wurtzite MgSe (P63mc, No. 186), Sb at the Mg position, 1 in 24 by GGA-PBEsol → energy of substitution 3.89 eV
In4Ni3(001) slab (C2/m, No. 12), 4.9 Å film by GGA-PBEsol → workfunction 4.27 eV
Ru5YZr4 (P4/mmm, No. 123), Sc at the Y position, 1 in 4 by GGA-PBEsol → energy of substitution -0.50 eV
Ga5In4Zn (P1, No. 1), Li at the Ga position (site 1 of 5), 1 in 15 by LDA (remark: doubtful: it includes the strain energy of another functional's geometry) → energy of substitution -0.58 eV
Ag2F6Ir (P-31m, No. 162), Pb at the Ag position, 25% Pb by LAK → electronic density of states near the Fermi level (within about 0.4 eV) 0.530 states/eV per atom, spin polarization P close to the Fermi level -47.69 %, total spin magnetic moment of the cell 0.976 μ_B, maximum local spin moment 0.330 μ_B
Fe4Ni5 (I4/mmm, No. 139) by r²SCAN → length of lattice vector a 7.622 Å, c-axis lattice parameter 3.462 Å, density ρ 8.532 g cm⁻³, mean nearest-neighbour (NN) spacing 2.464 Å, minimum nearest-neighbour distance 2.462 Å
Cl3IPdRb2(110) slab (Amm2, No. 38), 6.2 Å film by WC → IP 5.22 eV
As3S2 (C2/m, No. 12) by rev-vdW-DF2 → electronic density of states near the Fermi level (within about 0.4 eV) 0.390 states/eV per atom